Simulation summary

With r2SCAN, we obtain for a pair made of hydrogen in an interstitial position and a boron-on-silicon substitution (Hᵢ–B_Si) in 4H-carborundum (4H polytype, charge 0, C3v symmetry, local vibrational mode: the 2nd highest of 3, in a phonon gap) a fraction of the mode's kinetic energy on a C atom 1.09 Å from the defect's H atom of 0.48, a KE(defect B)/KE(mode) of 0.09, a fraction of the mode's kinetic energy on a nearby Si atom (largest contribution among 3 such atoms) of 0.08, a normalized kinetic energy distribution (KED) weight of the Si atom contributing 2nd most to the mode out of 3 nearby of 0.05, a KE(defect H)/KE(mode) of 0.05 and a fractional contribution of a nearby silicon atom to the kinetic energy of the mode (3rd highest of 3 such contributions) of 0.04.
With r2SCAN, we obtain for a pair made of a hafnium-on-silicon substitution and a carbon-on-silicon substitution (Hf_Si–C_Si) in alpha-quartz silicon(IV) oxide (charge 0, C1 symmetry, local vibrational mode: the 5th highest of 5, mostly of atoms other than the defect's C, in a phonon gap) (remark: the structure may be metastable in r2SCAN; may lie within the host's longitudinal optical band) a KE(defect C)/KE(mode) of 0.03.
With r2SCAN, we obtain for a pair made of a substitutional nitrogen atom and a substitutional boron atom (N_Si–B_Si) in elemental silicon (charge -1, C3v symmetry, local vibrational mode: the 2nd highest of 2, 2-fold degenerate) a KE(defect N)/KE(mode) of 0.79, a kinetic energy fraction of the mode localised on the largest contributor of the 3 Si neighbours at 1.84 Å from the defect N of 0.07, a 2nd highest kinetic energy distribution (KED) fraction among the 3 silicon atoms 1.84 Å from the defect's nitrogen of 0.07 and a fraction of the mode's kinetic energy on a Si atom 1.84 Å from the defect's N atom (3rd largest fraction among 3 such atoms) of 0.07.
Calculations on boron in an interstitial position (Bᵢ) in baddeleyite-type hafnium(IV) oxide (charge +3, C1 symmetry, local vibrational mode: the highest of 3) with r2SCAN (remark: the structure may be metastable in r2SCAN) yield a KE(defect B)/KE(mode) of 0.78, a fractional contribution to the kinetic energy of the mode from one oxygen atom located 1.43 Å from the defect boron of 0.15 and a fractional contribution to the kinetic energy of the mode from one oxygen atom located 1.46 Å from the defect boron of 0.03.
With r2SCAN, we obtain for interstitial O next to interstitial O in β-Si3N4 (P63/m) (charge 0, C1 symmetry, local vibrational mode: the 2nd highest of 2 found about its light atoms, in a phonon gap) (remark: further local modes may be missing; may lie within the host's longitudinal optical band) a KE(defect N)/KE(mode) of 0.32, a fraction of the mode's kinetic energy on a Si atom 1.58 Å from the defect's O atom of 0.22, a fraction of the mode's kinetic energy on one N atom 1.24 Å from the defect N atom of 0.21 and an angle between the c axis and the displacement of the defect N atom of 76 deg.
Calculations on a pair made of hydrogen in an interstitial position and a niobium-on-zirconium substitution (Hᵢ–Nb_Zr) in monoclinic zirconium(IV) oxide (P2₁/c, #14) (charge -1, C1 symmetry, local vibrational mode: the highest of 3, mainly a stretch of Nb-H) with r2SCAN yield a KE(defect H)/KE(mode) of 0.98.
Calculations on a pair made of the oxygen self-interstitial and hydrogen in an interstitial position (Oᵢ–Hᵢ) in hafnium zirconate (Pc, #7) (polar orthorhombic phase, Hf and Zr in alternate (001) planes, charge -1, at a 3-fold site of O, C1 symmetry, local vibrational mode: the highest of 3 found about its light atoms, mainly a stretch of O-H) with r2SCAN (remark: further local modes may be missing) yield a KE(defect H)/KE(mode) of 0.94 and a KE(defect O)/KE(mode) of 0.06.
With r2SCAN, we obtain for a pair made of an oxygen-site vacancy and a carbon-on-aluminum substitution (V_O–C_Al) in α-aluminum(III) oxide (R-3c, #167) (charge +1, C1 symmetry, local vibrational mode: the 2nd highest of 2, mainly a stretch of O-C) a KE(defect C)/KE(mode) of 0.63, a fractional contribution to the kinetic energy of the mode from one oxygen atom located 1.35 Å from the defect carbon of 0.24, a fractional contribution to the kinetic energy of the mode from one oxygen atom located 1.33 Å from the defect carbon of 0.03 and an angle between the c axis and the displacement of the defect C atom of 88 deg.
With r2SCAN, we obtain for a pair made of hydrogen in an interstitial position and a boron-on-gallium substitution (Hᵢ–B_Ga) in gallium mononitride (charge +1, Cs symmetry, local vibrational mode: the highest of 13, mainly a stretch of N-H) a KE(defect H)/KE(mode) of 0.94, a fractional contribution to the kinetic energy of the mode from one nitrogen atom located 1.01 Å from the defect hydrogen of 0.06 and an angle between the c axis and the displacement of the defect H atom of 72 deg.